Computed values

With PBEsol, we obtain for Bi1 Cs4 Na4 Sb3 Tl4 in R3m a calculated band gap of 0.3 eV.
Calculations on α-Ti3C2Si with mBEEF yield an average DOS within approximately ±0.4 eV of the Fermi level of 0.304 states/eV per atom.
With r2SCAN, we obtain for Sc3Au4 in I4/mmm a calculated band gap of 0.0 eV.
Calculations on gallium on the magnesium site in C2 K2 Mg1 O6 in R-3m (substitution level 1/4) with rev-vdW-DF2 yield a net μ_spin per cell of 0.999 μ_B and a maximum site-projected spin moment of 0.444 μ_B.
Calculations on Al1 Ga1 Li2 Se2 Te2 in P1 with PET-OMat-S (machine-learned potential) yield a modulus of rigidity (Hill average) of 15.26 GPa, a VRH Young's modulus of 39.27 GPa, a highest Gamma-point phonon wavenumber of the calculated cell of 346.2 cm⁻¹, an energy of mixing ΔE_mix (reference states: Li2AlGaTe4 and Li2AlGaSe4, both in space group Pc) of 12.81 meV per atom, a Hill-averaged Poisson ratio of 0.287 and a speed of sound (longitudinal, polycrystalline) of 3.567 km s⁻¹.
Calculations on the (010) surface of HgZn3SSe3 in Cm (10.0 Å film) with r2SCAN yield a surface energy of 0.4 J/m2.
Calculations on Y3Au2Al7 in R-3m with WC (remark: doubtful: it includes the strain energy of another functional's geometry) yield an E_f of -0.6 eV per atom.
Calculations on ordered In1.5Ga0.5S3 in P1 with PBEsol yield a threshold energy for strong absorption (10 per micrometer) of 2.774 eV, a reflectance at 589 nm of 24.04 %, an optical constant n at 589 nm of 2.911, a k (589 nm) of 0.179, an optical constant n at 193 nm of 2.187 and a k (193 nm) of 1.995.
Calculations on the (010) face of Co1 Ni5 Pt6 in Cmmm (film 11.4 angstroms in thickness) with PBEsol yield an average DOS within approximately ±0.2 eV of the Fermi level of 1.344 states/eV per atom, a near-EF spin polarization of -49.28 % and a maximum site-projected spin moment of 1.996 μ_B.
With HSE06, we obtain for the (11-20) surface of FeCo4Ni in P3m1 (3.7 Å film) (remark: doubtful: the cells may differ in a second way, such as a distortion that only some of them made, so their differences needn't come from the stated change) an average DOS within approximately ±0.2 eV of the Fermi level of 0.157 states/eV per atom and a near-EF spin polarization of 35.68 %.
With HISS+SOC, we obtain for the (100) face of Bi1 Br1 Sr4 Te2 in I4/mmm (film 13.2 angstroms in thickness) a conduction band minimum below the vacuum level of 2.2 eV.
Calculations on the (0001) face of Pt6 Si1 Y2 in R-3m (film 11.5 angstroms in thickness) with mBEEF yield an average DOS within approximately ±0.2 eV of the Fermi level of 0.380 states/eV per atom.